Q: What does r2SCAN ΔSCF on r2SCAN+rVV10 geometries give for a surface Ru atom (bonded to O and 9 Ru, and to 2 Si of the adsorbate; 1.2 Å below the adsorbate-free surface's top heavy atom) beside reacted Si2H6 (split into 2 × SiH2 (on O and Ru) and 2 × H (on Ru)) on Ru(0001), with a quarter layer of O in hcp hollows (2×2) (coverage 0.99 per nm²) (remark: its lab check passed, but had no case like this; other products may be lower)?
A: The Ru 3d5/2 binding energy (referenced to the Fermi level, calibrated to one measured line) is 279.93 eV, the Ru 3d5/2 binding energy shift relative to the substrate peak is -0.06 eV, the initial-state contribution to the Ru 3d5/2 core-level shift relative to the substrate peak is -0.02 eV and the ΔBE_final(Ru 3d5/2) vs. substrate peak is -0.04 eV.